{"compound": "In6 Sr1 Zr1", "space_group": "P4/mmm", "method": "LDA", "density of electronic states g(E) within roughly 0.4 eV on either side of the Fermi level [states/eV per atom]": 0.497}
{"compound": "Sn2 Ti1 Zr1", "space_group": "Pmn2_1", "method": "r2SCAN", "unit-cell parameter a [Å]": 4.236, "b [Å]": 7.266, "lattice constant c [Å]": 5.617}
{"compound": "marcasite-type RuSb2", "system": "neutral Sb interstitial (Sb(i)), 24-atom cell", "method": "PBE", "largest displacement of a host atom [Å]": 1.186}
{"compound": "(1 0 0) tetragonal ZrAl3 surface", "system": "8.0 Å film", "method": "PBE", "remark": "doubtful: it includes the strain energy of another functional's geometry", "γ_surf [J/m2]": 1.75}
{"compound": "(1 0 0) C1 Mo1 V1 surface", "space_group": "I-4m2", "system": "4.2 Å film", "method": "LDA", "remark": "doubtful: it includes the strain energy of another functional's geometry", "γ_surf [J/m2]": 2.61}
{"compound": "NbP2", "space_group": "C2/m", "system": "(100) surface, 15.4 Å film", "method": "PBE", "electron work function [eV]": 3.63}
{"compound": "(1 0 0) Hf1 O4 Zr1 surface", "space_group": "I-4m2", "system": "6.0 Å film", "method": "HSE06", "EA [eV]": 2.32}
{"compound": "Cd1 Te2 Zn1", "space_group": "P3m1", "method": "PW91", "calculated smallest direct gap [eV]": 0.604}
{"compound": "LiPbOI", "space_group": "C2/m", "system": "(010) surface, 4.1 Å film", "method": "PBE", "IP [eV]": 5.27}
{"compound": "S5 Se1 W3", "space_group": "Cm", "system": "sheet, 2 layers", "method": "PBE", "remark": "doubtful", "EA [eV]": 3.66}
{"compound": "Cd5 S1 Te4", "space_group": "R3m", "method": "Stillinger-Weber (force field)", "volume per atom [Å^3/atom]": 32.0}
{"compound": "Ge5 S1 Se2 Te2", "space_group": "Cm", "method": "HSEsol", "calculated energy gap [eV]": 0.50}
{"compound": "In1 S1", "space_group": "P6_3/mmc", "system": "sheet, 3 layers", "method": "MACE-MPA-0+D3(BJ) (machine-learned potential)", "energy of cleavage [J/m2]": 0.33}
{"compound": "Ag1 Bi1 Se1 Te1", "space_group": "R3m", "method": "PBE0@PBE", "calculated widest band gap in the vicinity of the Fermi level [eV]": 1.424, "calculated highest occupied to lowest unoccupied eigenvalue gap [eV]": 1.424}
{"compound": "(0001) Ag1 Au2 surface", "space_group": "P-3m1", "system": "7.0 Å film", "method": "PBEsol+D3(BJ)", "remark": "doubtful", "electron work function [eV]": 5.11}
{"compound": "L12 Ni3Fe", "expt.": "a = 3.54 Å (L1_2)", "method": "PBE", "unit-cell parameter a [Å]": 3.543, "calculated density [g/cc]": 8.657, "average nearest-neighbor distance [Å]": 2.506, "shortest nearest-neighbor distance [Å]": 2.506}